Computed values

Cr4PtPdNi2 intermetallic (space group Cmmm), P = 10 GPa by MVS → density of states within about 0.2 eV of the Fermi energy 1.152 states/eV per atom
Mo6PtNi2 intermetallic (space group P-3m1) by DFT (r2SCAN) → density of states within about 0.2 eV of the Fermi energy 1.040 states/eV per atom
NbZn2In intermetallic (space group P4/mmm) by DFT (PBEsol) → density of states within about 0.2 eV of the Fermi energy 0.242 states/eV per atom, average band velocity magnitude at EF 6.720 10⁵ m/s, Voigt–Reuss–Hill shear modulus 75.87 GPa, E_Hill 190.2 GPa, elastic constant C11 219.0 GPa, elastic constant C12 96.19 GPa
Ta4Zr (space group I4/m) by WC → density of states within about 0.2 eV of the Fermi energy 1.429 states/eV per atom
cubic perovskite NbBaO3, P = 12 GPa by DFT (LDA) → density of states within about 0.2 eV of the Fermi energy 0.230 states/eV per atom
Ga3Al2N2Sb3 (space group I-4m2) by TASK → density of states within about 0.2 eV of the Fermi energy 0.304 states/eV per atom
Hf2CrIr intermetallic (space group P4/mmm) by hybrid DFT (HSE06) → density of states within about 0.2 eV of the Fermi energy 0.350 states/eV per atom, spin polarization near EF -73.59 %, max. atomic spin moment ms 2.124 μ_B
Ti4TaAl5 intermetallic (space group P4/mmm), ε_biax = -1.6% in the (001) plane by SCAN+rVV10 → density of states within about 0.2 eV of the Fermi energy 0.675 states/eV per atom
TiMo3N4 (titanium molybdenum nitride) (space group P2/m) by DFT (r2SCAN) → density of states within about 0.2 eV of the Fermi energy 0.440 states/eV per atom
Rh2Ga2Ge (rhodium gallium germanide) (space group P-3m1) by DFT (r2SCAN) (remark: doubtful: the average over energy may be far from the value at the Fermi level itself, and can even change the other way) → density of states within about 0.2 eV of the Fermi energy 0.468 states/eV per atom
Ti3Te (titanium telluride) (space group Pm-3n), uniaxial strain ε = -1% along [001] by DFT (PBEsol) → density of states within about 0.2 eV of the Fermi energy 1.476 states/eV per atom, ΔE vs. the undeformed cell 1.019 meV per atom, uniaxial stress (tension positive) -1.804 GPa
FePt2Ga intermetallic (space group I4/mmm) by v2-sregTM → density of states within about 0.2 eV of the Fermi energy 0.390 states/eV per atom, average band velocity magnitude at EF 5.476 10⁵ m/s, spin polarization near EF -38.68 %, max. atomic spin moment ms 2.963 μ_B